Computed values

SrCoNi4 (P-6m2) was studied in OFR2, where its magnetic moment per atom equals 0.60 Bohr magnetons per atom.